Simulation summary

When Na2BaNpCl8 in P2/m is calculated with r2SCAN+rVV10, the local magnetic moment on Np is 2.86 Bohr magnetons.
We ran r2SCAN+U on Ac₃CoMn₂O₉ in #164 and found that its local magnetic moment on Co is 2.41 Bohr magnetons and its local magnetic moment on Mn is 3.21 Bohr magnetons.
We ran r2SCAN on WCoRu in #46 and found that its local magnetic moment on W is -0.06 Bohr magnetons, its local magnetic moment on Co is 0.45 Bohr magnetons and its local magnetic moment on Ru is 0.14 Bohr magnetons.
We ran r2SCAN on Hf2Co3Ni in R-3m and found that its local magnetic moment on Hf is -0.24 Bohr magnetons, its local magnetic moment on Co is 1.48 Bohr magnetons and its local magnetic moment on Ni is -0.08 Bohr magnetons.
We ran r2SCAN+U on LaCeBr₆ in #174 and found that its local magnetic moment on Ce is 1.00 Bohr magnetons.
When CaAg₂InF₈ in #10 is calculated with r2SCAN, the local magnetic moment on Ag is 0.33 Bohr magnetons.
We ran r2SCAN on FeCo₂PdN in #123 and found that its local magnetic moment on Fe is 2.83 Bohr magnetons, its local magnetic moment on Co is 1.66 Bohr magnetons, its local magnetic moment on Pd is 0.33 Bohr magnetons and its local magnetic moment on N is 0.09 Bohr magnetons.
We ran r2SCAN+rVV10 on AuUI₆ in #12 and found that its local magnetic moment on Au is -0.18 Bohr magnetons and its local magnetic moment on U is 1.81 Bohr magnetons.
We ran r2SCAN+rVV10 on Cs₂NbTe₃ in #63 and found that its local magnetic moment on Nb is 0.79 Bohr magnetons.
We ran r2SCAN+rVV10 on Rb₅ZnO₂Te in #123 and found that its local magnetic moment on O is 0.03 Bohr magnetons.
When Ba₅Pd₂Ga in #140 is calculated with r2SCAN, the local magnetic moment on Ga is -0.03 Bohr magnetons.
We ran r2SCAN+U on RbTl₂CeCl₆ in #14 and found that its local magnetic moment on Ce is 0.99 Bohr magnetons.